Calculated properties

The reaction O-H* + ZnEt2 → O-ZnEt* + C2H6 (first ligand exchange) on α-cristobalite SiO2(101) with 2.4 OSiMe3 and 2.4 OH per nm² (1.63 nm² cell) was studied in transition-state theory on r²SCAN+rVV10 (remark: this method missed its lab check on barriers), where its log_10 k(300 °C) for barrier crossing by the adsorbed reactant (k in s⁻¹) equals 5.4 and its log_10 k(400 °C) for barrier crossing by the adsorbed reactant (k in s⁻¹) equals 6.4.